HfC(100) (Fm$\bar{3}$m) deposited on CaO(100) (Fm$\bar{3}$m), lattice match 2
functional: r²SCAN+rVV10 with HSE06 band edges
remark: this method failed a lab check: a barrier's change between two metals on one substrate
φ$_{Bn}$: 2.78 eV
φ$_{Bp}$: 2.54 eV

InAlAs$_2$(001) with a Zr overlayer
functional: r²SCAN with HSE06 band edges
remark: this method failed a lab check: a barrier's change between two contacts on one III–V crystal; this method failed a lab check: a barrier's change between two nitrides or other such compounds on Si or Ge
φ$_{Bn}$: 0.408 eV
φ$_{Bp}$: 0.952 eV

GaAs(110) with a LaSi$_2$ overlayer
functional: r²SCAN with HSE06 band edges
remark: this method failed a lab check: a barrier's change between two contacts on one III–V crystal; this method failed a lab check: a barrier's change between two nitrides or other such compounds on Si or Ge
φ$_{Bn}$: 0.314 eV
φ$_{Bp}$: 0.911 eV

Be(10$\bar{1}$0) (P6$_3$/mmc) deposited on Si$_3$Ge(112) (P$\bar{4}$m2) [diamond structure (110)], lattice match 3
functional: r²SCAN+rVV10 with HSE06 band edges
remark: this method failed a lab check: a barrier's change between two metals on one substrate
φ$_{Bn}$: 0.543 eV
φ$_{Bp}$: 0.282 eV

GaAs(001) with a Pt$_2$Ge overlayer
functional: r²SCAN with HSE06 band edges
remark: this method failed a lab check: a barrier's change between two contacts on one III–V crystal; this method failed a lab check: a barrier's change between two nitrides or other such compounds on Si or Ge
φ$_{Bn}$: 0.821 eV
φ$_{Bp}$: 0.405 eV

CdZnTe$_2$(001) with a Cu overlayer
functional: r²SCAN with HSE06 band edges
remark: this method failed a lab check: a barrier's change between two contacts on one III–V crystal; this method failed a lab check: a barrier's change between two nitrides or other such compounds on Si or Ge
φ$_{Bn}$: 0.541 eV
φ$_{Bp}$: 0.936 eV

a-AlLaO$_3$ in contact with GaN
functional: r²SCAN with hybrid band edges
remark: a learned potential made the glass; this method failed a lab check: barrier for electrons
electron barrier height: 2.09 eV

film of CuPd(110) on Sr$_2$TiO$_4$(001)
functional: r²SCAN+rVV10 with HSE06 band edges
φ$_{Bn}$: 1.39 eV

Ti$_8$C$_5$(01$\bar{1}$2) (R$\bar{3}$m) deposited on InP(110) (F$\bar{4}$3m)
functional: r²SCAN+rVV10 with HSE06 band edges
remark: this method failed a lab check: a barrier's change between two metals on one substrate
φ$_{Bn}$: 0.466 eV
φ$_{Bp}$: 0.916 eV

film of Pd(001) on MgO(110)
functional: r²SCAN+rVV10 with HSE06 band edges
φ$_{Bn}$: 3.62 eV

film of In(101) on β-gallia-type Ga$_2$O$_3$(010)
functional: r²SCAN+rVV10 with HSE06 band edges
φ$_{Bn}$: 0.980 eV

ML ZrSe$_2$ on a Co(0001) electrode
functional: r²SCAN+rVV10 with HSE06 band edges
remark: this method failed a lab check: a barrier's change between two contacts, against spectra
φ$_{Bn}$: 0.276 eV
φ$_{Bp}$: 0.766 eV

W$_2$C(101) (Pbcn) deposited on RbDyO$_2$(0001) (R$\bar{3}$m)
functional: r²SCAN+rVV10 with HSE06 band edges
remark: this method failed a lab check: a barrier's change between two metals on one substrate; 4f levels left out
φ$_{Bn}$: 4.30 eV
φ$_{Bp}$: 0.738 eV

ML α-In$_2$Se$_3$ (octahedral In down) on a Pt(110) electrode
functional: r²SCAN+rVV10 with HSE06 band edges
remark: this method failed a lab check: a barrier's change between two contacts, against spectra
φ$_{Bn}$: -0.301 eV
φ$_{Bp}$: 1.84 eV

Si(110) with a NiSi overlayer, with segregated Se
functional: r²SCAN with HSE06 band edges
remark: this method failed a lab check: a barrier's change on adding atoms
φ$_{Bn}$: 0.345 eV
φ$_{Bp}$: 0.774 eV

Na(110) (Im$\bar{3}$m) deposited on CaB$_2$O$_4$(001) (Pbcn)
functional: r²SCAN+rVV10 with HSE06 band edges
remark: this method failed a lab check: a barrier's change between two metals on one substrate
φ$_{Bn}$: 1.65 eV
φ$_{Bp}$: 5.57 eV

CoPt(001) (P4/mmm) deposited on MnF$_2$(100) (P4$_2$/mnm)
functional: r²SCAN+rVV10 with HSE06 band edges
remark: this method failed a lab check: a barrier's change between two metals on one substrate
φ$_{Bn}$: 2.69 eV
φ$_{Bp}$: 2.13 eV

InTe(111) (Fm$\bar{3}$m) deposited on BaAgP(11$\bar{2}$0) (P6$_3$/mmc), lattice match 3
functional: r²SCAN+rVV10 with HSE06 band edges
remark: this method failed a lab check: a barrier's change between two metals on one substrate
φ$_{Bn}$: 0.434 eV
φ$_{Bp}$: 0.300 eV

NiSb(0001) (P6$_3$/mmc) deposited on CaF$_2$(111) (Fm$\bar{3}$m)
functional: r²SCAN+rVV10 with HSE06 band edges
remark: this method failed a lab check: a barrier's change between two metals on one substrate
φ$_{Bn}$: 2.57 eV
φ$_{Bp}$: 6.93 eV

RuAl(110) (Pm$\bar{3}$m) deposited on Sr$_2$TiO$_4$(001) (I4/mmm)
functional: r²SCAN+rVV10 with HSE06 band edges
remark: this method failed a lab check: a barrier's change between two metals on one substrate
φ$_{Bn}$: 0.392 eV
φ$_{Bp}$: 3.14 eV

Ta(110) on CaTiO3(100) (orthorhombic perovskite structure)
functional: r²SCAN+rVV10 with HSE06 band edges
φ$_{Bn}$: 0.0157 eV

Im-3m V(110) on I-42d CuInSe2(101), fit 2
functional: r²SCAN+rVV10 with HSE06 band edges
remark: this method failed a lab check: a barrier's change between two metals on one substrate
φ$_{Bn}$: -0.0242 eV
φ$_{Bp}$: 0.766 eV

Cmcm FeAl6(100) on R-3m CdCN2(01-12)
functional: r²SCAN+rVV10 with HSE06 band edges
remark: this method failed a lab check: a barrier's change between two metals on one substrate
φ$_{Bn}$: 1.82 eV
φ$_{Bp}$: 1.77 eV

NiB(111) (Cmcm) deposited on LiF(100) (Fm$\bar{3}$m)
functional: r²SCAN+rVV10 with HSE06 band edges
remark: this method failed a lab check: a barrier's change between two metals on one substrate
φ$_{Bn}$: 7.18 eV
φ$_{Bp}$: 4.67 eV

BeTe(110) with a Sn overlayer
functional: r²SCAN with HSE06 band edges
remark: this method failed a lab check: a barrier's change between two contacts on one III–V crystal; this method failed a lab check: a barrier's change between two nitrides or other such compounds on Si or Ge
φ$_{Bn}$: 1.63 eV
φ$_{Bp}$: 0.779 eV

Cu(100) (Fm$\bar{3}$m) deposited on Sr$_2$Si(100) (Pnma), lattice match 3
functional: r²SCAN+rVV10 with HSE06 band edges
remark: this method failed a lab check: a barrier's change between two metals on one substrate
φ$_{Bn}$: -0.00330 eV
φ$_{Bp}$: 0.795 eV

Fm-3m HfB12(110) on Cmc21 Si2N2O(110)
functional: r²SCAN+rVV10 with HSE06 band edges
remark: this method failed a lab check: a barrier's change between two metals on one substrate
φ$_{Bn}$: 3.56 eV
φ$_{Bp}$: 3.09 eV

Cu(111) (Fm$\bar{3}$m) deposited on GaSe(0001) (P$\bar{6}$m2), lattice match 2
functional: r²SCAN+rVV10 with HSE06 band edges
remark: this method failed a lab check: a barrier's change between two metals on one substrate
φ$_{Bn}$: 0.435 eV
φ$_{Bp}$: 1.35 eV
lab value: Cu on GaSe: Schottky barrier for holes = 0.68 eV (single crystal, internal photoemission)

LaNi2(110)/copper zinc germanium sulfide (110) Schottky contact, fit 2
functional: r²SCAN+rVV10 with HSE06 band edges
remark: this method failed a lab check: a barrier's change between two metals on one substrate
φ$_{Bn}$: 0.482 eV
φ$_{Bp}$: 1.18 eV

film of TiN(001) on BeO(11$\bar{2}$0)
functional: r²SCAN+rVV10 with HSE06 band edges
φ$_{Bn}$: 3.76 eV

Rh(111) (Fm$\bar{3}$m) deposited on In$_4$Sn$_3$O$_{12}$(001) (P$\bar{1}$)
functional: r²SCAN+rVV10 with HSE06 band edges
remark: this method failed a lab check: a barrier's change between two metals on one substrate
φ$_{Bn}$: -0.0981 eV
φ$_{Bp}$: 2.88 eV

Pm-3m PdCu3(100) on I4/mmm BaO2(001)
functional: r²SCAN+rVV10 with HSE06 band edges
remark: this method failed a lab check: a barrier's change between two metals on one substrate
φ$_{Bn}$: 3.02 eV
φ$_{Bp}$: 0.835 eV